Computed values

MACE-MPA-0 (machine-learned potential) run on niobium oxide (Nb₅O₁₂) (C2, no. 5) (remark: doubtful: it relaxed to a cell whose proportions differ from the given one's by over 8%; without LO-TO splitting) finished: ω_max(Γ) = 798 cm-1
PBE+U run on magnesium vanadium iron oxide (Mg₂VFe₃O₈) (C2/m, no. 12) finished: highest spin moment of any atom = 4.300 Bohr magnetons
GGA-PBE run on niobium tantalum oxide (Nb₃TaO₈) (C222, no. 21), applied [100]–[001] shear of +2.25% finished: N(E) within ~0.4 eV of EF = 0.193 states/eV per atom
GGA-PBEsol run on Ge3N4 (P31c), at 4 GPa finished: length of lattice vector a = 8.169 Å, c-axis lattice parameter = 5.909 Å, D_calc = 5.329 g cm⁻³, ⟨dNN⟩ = 1.824 Å, smallest first-neighbour distance of nitrogen = 1.817 Å, maximum distance from N to its first-shell neighbors = 1.840 Å; vs experiment: Ge3N4 (α, P31c) at ambient pressure: a = 8.196, c = 5.93 Å, density = 5.25 g/cm³
optB88-vdW run on hexagonal antiperovskite Ba₃LiN finished: volume per atom = 37.9 Å^3/atom
GGA-PBEsol run on hafnium tin sulfide (HfSnS₄), nanosheet finished: IP = 6.52 eV
PET-OMat-S (machine-learned potential) run on VW intermetallic (Pm3̄m, no. 221) finished: E_form = -0.07 eV per atom
PBEsol0 run on GeS2 (Ibam) finished: calculated VBM–CBM gap = 3.60 eV; vs experiment: GeS2 (amorphous): optical gap = 3.07 eV